DFT results

Calculations on Ti2MnIr2ZnAl2 [P-4m2] with r2SCAN meta-GGA yield a field gradient Vzz (Al) of -0.86 ×10²¹ V/m², a field gradient's asymmetry (Al) of 0.54, a quadrupole coupling size (Al) of 3.04 MHz and a highest NQR line (Al) of 0.866 MHz.

With r2SCAN+rVV10, we obtain for Bi2 Ca1 K2 Zn1 [No. 72] a field gradient Vzz (Bi) of -42.4 ×10²¹ V/m², a field gradient's asymmetry (Bi) of 0.40, a quadrupole coupling size (Bi) of 433 MHz and a highest NQR line (Bi) of 71.1 MHz.